Simulation summary

- Si(100)-(2×1), with one Cl on each dimer atom, reaction MoO2Cl2 → MoO2Cl2(Cl)* (in which the surface's Si-Cl bond parts, with what it took from the surface in brackets), 1.18 nm² cell, gas at 10 Pa: transition-state theory on rev-vdW-DF2//r²SCAN+rVV10 (remark: this method missed its lab check on sticking probabilities) Arrhenius E_a of the reaction from the adsorbed state at 250 °C 0.47 eV, log10 of the first-order rate constant for reaction of the adsorbed species, in s⁻¹, at 250 °C 6.4, log10(k_−1/s⁻¹) for the reverse step at 250 °C 7.0, log10 of the forward turnover frequency in s⁻¹ at 250 °C, neglecting the reverse reaction -4.1
- zinc monoxide (ZnO), N_O defect, charge 0, spin 1/2, about Cs symmetry, nucleus: O with 4 Zn at 1.97 to 1.99 Å, 3.21 Å from the atom with the most spin, mean of 4 alike: r²SCAN on HSE06 geometries (remark: its structure isn't quite that of the measured centre; in a test radical the isotropic part was over 25% off the all-electron value) ¹⁷O hyperfine coupling (A_xx + A_yy + A_zz)/3 -3.52 MHz, ¹⁷O axial hyperfine parameter b with A∥ = a + 2b -3.43 MHz
- a-InGaZnO4 model prepared by cooling at 3 K/ps, O atom (of a hydroxyl; neighbours Zn at 2.02 Å (which has 4 O), In at 2.17 Å (5 O), In at 2.32 Å (5 O); H at 0.990 Å; 0.99 Å from the defect) at interstitial H (charge -1; as a hydroxyl; nearest metals In at 2.5 Å, Zn at 2.6 Å, In at 2.6 Å, Ga at 2.8 Å and Zn at 2.8 Å): DFT (r2SCAN) (remark: not checked against measurements; a learned potential made the glass; it may ionize in a larger cell; metals trap two of the electrons, and in HSE06 such forms are almost never as stable as charge +1; without the cell's charged background, about 0.2 eV higher per unit of positive charge; with the core hole its sign may differ) initial-state O 1s core-level binding energy shift relative to the O average in the defect-free film 1.29 eV, O 1s binding energy shift in the initial-state approximation, relative to the same atom without the defect 1.77 eV
- the gas-phase reaction YCp2(NH2) → YCp2 + NH2: a collision-limit estimate on CCSD(T)//PBE0-D3(BJ) (remark: not checked against measurements; the program warned about an electronic state) upper-bound log10 k(p→∞) at 200 °C, with k in s⁻¹ -27.9, upper-bound log10 k(p→∞) at 300 °C, with k in s⁻¹ -19.8, upper-bound log10 k(p→∞) at 400 °C, with k in s⁻¹ -14.2
- amorphous 1:3:6 indium-gallium-zinc oxide, Zn atom (with a share of the trapped electrons; neighbours O at 1.98, 2.04 and 2.08 Å; nearest metal Zn at 2.71 Å; 1.64 Å from the defect) at an O vacancy (charge 0; the missing O was bonded to 1 In and 2 Zn; nearest metals Zn at 1.6 Å, Zn at 1.7 Å, In at 1.9 Å, Zn at 3.0 Å and Zn at 3.0 Å): LAK ΔSCF on r²SCAN geometries (remark: not checked against measurements; a learned potential made the glass) Zn 2p BE shift vs. mean Zn BE of the defect-free film 0.30 eV
- Ta2AlC [P63/mmc], Al migration by the vacancy mechanism, self-diffusion: optB86b-vdW on r²SCAN geometries (remark: the same calculation in r2SCAN missed its lab check; diffusion in real samples may be far faster) Q with thermal equilibrium vacancies (relative to bulk Al) 3.57 eV
- aqueous conversion of [NbO(C2O4)(OH)2(H2O)]⁻ (distorted octahedral, singlet, ligand bound by 2 carboxyl O) to [NbO(C2O4)(OH)2]⁻ (square pyramidal, singlet, ligand bound by 2 carboxyl O), balanced by liquid water; ligand, in any protonation state: oxalate: ωB97M-V/SMD//B3LYP-D4 with no outer waters (remark: not checked against measurements) ΔG° at 25 °C 7.4 kJ/mol
- wurtzite-type AlN with lutetium substituted on 8.33% of the cation sites, unstressed, one Al44Lu4N48 SQS, uniform polarity inversion across the flat-layer hexagonal state: DFT-LDA (remark: not checked against measurements) ferroelectric switching barrier 168.4 meV per formula unit, reaction energy of polarization switching, E_final − E_initial, without dopant rearrangement 0.2 meV per formula unit, ferroelectric polarization P_s along c, half of the total reversal 2P_s 129.1 μC/cm²
- gas-phase reaction MoO2Br2 + SiF(OH)(OSiH3)2 → MoO(OSiF(OSiH3)2)(OH)Br2, second reactant: a molecular model of a silanol beside a fluoride; surface modeled: silica: ωB97X-D3(BJ) Hirshfeld partial charge on Mo in the reaction product 0.89 e
- iridium monosilicide (IrSi) [Pnma, No. 62], 0.2 at.% Si-rich: r²SCAN + dilute-defect thermodynamics (remark: this method missed its lab check on diffusion in compounds; the perfect crystal would probably distort at 0 K; a lower path may exist; the crystal distorts easily, so it may depend on the cell; may not be converged with the cell's size) apparent activation energy for diffusion parallel to c by the Ir vacancy mechanism at 300 °C, formation and migration energies combined 3.24 eV, apparent activation energy for diffusion parallel to c by the Si vacancy mechanism at 300 °C, formation and migration energies combined 5.09 eV, total effective activation energy Q_c for diffusion parallel to the c axis by the Ir antisite/vacancy defect pair at 300 °C, sum of formation and migration terms 9.88 eV, total effective activation energy Q_c for diffusion parallel to the c axis by the Si antisite/vacancy defect pair at 300 °C, sum of formation and migration terms 3.29 eV, effective E_a of diffusion by the divacancy mechanism at 300 °C, c direction, sum of formation and migration energies 5.15 eV, Q_eff (Ir interstitial, ∥ c, 300 °C), formation plus migration 5.81 eV
- a-Al2O3 slab with 7.2 surface OH per nm², reaction C2H5S* → C2H4 + S* + H* at a full inhibitor layer of ethanethiol (bound by EtSH + OH* → C2H5S* + H2O; 4.5 per nm²), slab cell with a surface area of 1.11 nm²: transition-state theory on rev-vdW-DF2//r²SCAN+rVV10 (remark: r2SCAN+rVV10 missed its lab check on layers' densities and losses; one patch of a glass that a learned potential made; the slab has a lower form; with estimated vibrations) log10 of the forward rate constant in s⁻¹ at 250 °C -7.8
- aluminium (Al) [Fm-3m, No. 225], Al vacancy at the (111) coherent twin boundary: PBEsol on rescaled r²SCAN geometries (VASP) (remark: not checked against measurements) segregation energy at the site closest to the fault plane (negative = bound) 0.051 eV, ΔE_seg (most favorable site near the fault, negative = segregation favored) -0.044 eV
- the second transition state in the aqueous cleavage of the Ge-O bond of Ge(OH)2F-OGe(OH)3 (a cluster model of GeO2) by F⁻, 3 further explicit waters, etchant at 1 mol/L, associative path; at this point: Ge-O forms: B3LYP-D4/C-PCM Ge–O distance to the leaving group 1.837 Å, modulus of the imaginary frequency ω_i 76 cm⁻¹, internuclear distance of the nascent Ge–O bond 3.034 Å, angle between the forming bond and the leaving-group bond 87 deg
- adsorbed Ir(CH3C(O)CHC(CH2)O) on IrAl(110) with mixed Al/Ir termination: r²SCAN+rVV10//rev-vdW-DF2 (remark: the same calculation in rev-vdW-DF2 missed its lab check) formation energy referenced to solid Ir and gas-phase CH4, H2O and H2 6.33 eV
- C2(ads) → 2 C(ads) on CoAl(110) (Al/Co termination): harmonic transition-state theory on rev-vdW-DF2 (remark: this method missed its lab check on barriers; the program warned about an electronic state; the saddle has no imaginary mode on a rigid slab; the surface itself rearranges) log10 of the forward rate constant in s⁻¹ at 200 °C 0.6, log10 of the forward rate constant in s⁻¹ at 300 °C 2.8, log10 of the forward rate constant in s⁻¹ at 400 °C 4.3
- osmium monosilicide (OsSi) [Pm-3m, No. 221], Si_Os-V_Os pair: RPBE + transition-state theory with r²SCAN vibrations (remark: the same calculation in r2SCAN missed its lab check on diffusion in compounds; its lowest form is 2 × Os vacancy plus Si interstitial) log10 D_d (D_d in cm²/s, diffusivity of the defect itself, T = 300 °C) -25.9